Simulation summary

At the PBEsol level, CdMg2ZnO4 in Amm2 (-2.4% biaxial strain in the (001) plane) shows a longest distance from Zn to its first shell of neighbours of 2.008 Å and a strain normal to the (001) plane of 2.390 %.
At the PBEsol level, YScGaN3 in P3m1 (remark: doubtful) shows a static permittivity of 51.9.
According to PBEsol, HfKLaO₆Pb in F4̄3m, No. 216 has a volume of 14.2 Å³/atom.
According to PBE, AlMg in P4/mmm, No. 123 has a volume of 19.2 Å³/atom.
At the RPBE level, GaN₄Sc₃ in Cmmm, No. 65 shows a computed band gap of 0.55 eV.
At the PBE level, Ge₃Si₂Sn₃ in Cm, No. 8 shows a shortest distance from Sn to its first shell of neighbours of 2.609 Å and a longest distance from Sn to its first shell of neighbours of 2.890 Å.
At the HSE06@PBE level, La2SSe2 in P-6m2 (+1.2% biaxial strain in the (10-10) plane) shows a computed band gap of 2.01 eV.
At the PBEsol level, Nb₂PdSi₄Zr in Pm, No. 6 shows a density of states within about 0.2 eV of the Fermi level of 0.560 states/eV per atom.
According to MACE-MPA-0 (machine-learned potential), N₅Nb₄Ta in C2/m, No. 12 (remark: without LO-TO splitting) has a top optical phonon of 557 cm-1.
According to r²SCAN, a 2D sheet of MoReS₄ has a work function of 4.62 eV.
At the PET-MAD-S 1.6 (machine-learned potential) level, CuNaS in P4/nmm, No. 129 shows a lowest optical phonon at the zone centre (negative if imaginary) of 93.26 cm⁻¹.
At the r²SCAN level, HfN₂Nb in C2/m, No. 12 shows a density of states within about 0.2 eV of the Fermi level of 0.206 states/eV per atom.
At the PBEsol level, HfNb₂O₈Ti in I4̄2m, No. 121 shows a density of 7.172 g/cm³, a mean distance to the nearest neighbour of 1.962 Å, a lattice constant a of 4.953 Å, a lattice constant c of 10.20 Å and a mean distance from the Nb site to its 4 nearest neighbours of 2.007 Å.
According to PBEsol+D3(BJ), SnGeSi2O8 in P3 (at 2 GPa) has a computed smallest direct gap of 3.149 eV.
According to MACE-MPA-0 (machine-learned potential), C₂NTa₆ in P312, No. 149 (-1.5% (0001) biaxial strain) has a volume of 13.6 Å³/atom.
At the r²SCAN level, N₄Nb₃Ta in Pmm2, No. 25 shows a mean electron mass of 0.49 m_e.